Calculated properties

Within HSE06 on r2SCAN geometries, an O atom (bonded to 2 In, 1 Ga and 1 Zn; 3.34 Å from the defect) at interstitial H (charge -1; as H on metal; nearest metals Ga at 1.6 Å, Zn at 1.7 Å, In at 2.9 Å, Zn at 3.0 Å and Zn at 3.5 Å) in InGaZnO₄ with an amorphous structure (remark: such values missed their lab check; a learned potential made the glass; usually not the lowest form at this charge; includes a lasting rearrangement of the glass) is found to have a ¹⁷O quadrupolar coupling constant C_Q of 1.57 MHz.